DFT results

We ran GAM on WMoRhAg [No. 47] and found that its density of electronic states g(E) within roughly 0.2 eV on either side of the Fermi level is 1.036 states/eV per atom, its Fermi-surface average of v_F is 3.080 10⁵ m/s, its isotropically averaged Drude plasma energy is 4.895 eV and its orientationally averaged ρλ figure of merit is 8.430 10⁻¹⁶ Ω m².
When RbCsPb2As2 [C2/m] is calculated with r²SCAN, the density of electronic states g(E) within roughly 0.2 eV on either side of the Fermi level is 0.042 states/eV per atom.
When In2Au4SbBi [No. 69] is calculated with MVS (remark: doubtful), the density of electronic states g(E) within roughly 0.2 eV on either side of the Fermi level is 0.437 states/eV per atom.
When Ti [Pm-3n] is calculated with HSE, the density of electronic states g(E) within roughly 0.2 eV on either side of the Fermi level is 0.498 states/eV per atom, the spin polarization near E_F is -54.32 % and the largest on-site spin moment is 1.083 μ_B.
When CaYAgZn [No. 216] is calculated with r²SCAN, the density of electronic states g(E) within roughly 0.2 eV on either side of the Fermi level is 0.678 states/eV per atom, the isotropically averaged Drude plasma energy is 4.886 eV and the orientationally averaged ρλ figure of merit is 12.68 10⁻¹⁶ Ω m².
When MgSn5 [R32] is calculated with GGA-PBEsol, the density of electronic states g(E) within roughly 0.2 eV on either side of the Fermi level is 0.513 states/eV per atom, the isotropically averaged Drude plasma energy is 7.638 eV, the basal-plane Drude plasma energy ħω_p is 7.839 eV, the c-axis Drude plasma frequency is 7.221 eV, the orientationally averaged ρλ figure of merit is 9.430 10⁻¹⁶ Ω m² and the resistivity–mean free path product in the basal plane is 9.145 10⁻¹⁶ Ω m².
When CaSn2Sb [No. 123] is calculated with r2SCAN+D3(BJ), the density of electronic states g(E) within roughly 0.2 eV on either side of the Fermi level is 0.475 states/eV per atom.
We ran GGA-PBEsol on Sc2TiRh3 [No. 65] and found that its density of electronic states g(E) within roughly 0.2 eV on either side of the Fermi level is 0.735 states/eV per atom.
We ran r²SCAN on SrPdRuGe2 [No. 119] and found that its density of electronic states g(E) within roughly 0.2 eV on either side of the Fermi level is 0.311 states/eV per atom, its isotropically averaged Drude plasma energy is 3.842 eV, its basal-plane Drude plasma energy ħω_p is 3.482 eV, its c-axis Drude plasma frequency is 4.478 eV, its orientationally averaged ρλ figure of merit is 20.91 10⁻¹⁶ Ω m² and its resistivity–mean free path product in the basal plane is 23.23 10⁻¹⁶ Ω m².
When YZr3N4 [No. 221] is calculated with HSE, the density of electronic states g(E) within roughly 0.2 eV on either side of the Fermi level is 0.211 states/eV per atom.
When GeNbSi2C3Sn [No. 8] (lattice fixed to that of GePbSi2C3Sn) is calculated with HSE, the density of electronic states g(E) within roughly 0.2 eV on either side of the Fermi level is 0.380 states/eV per atom.
When PdSnBi2 [No. 65] is calculated with optB88-vdW, the density of electronic states g(E) within roughly 0.2 eV on either side of the Fermi level is 0.610 states/eV per atom.